DFT results

* CoPtNi6 (P-6m2): PET-OMat-S (machine-learned potential) (remark: without LO-TO splitting) highest phonon wavenumber at q = 0 (without LO–TO splitting) 280 cm⁻¹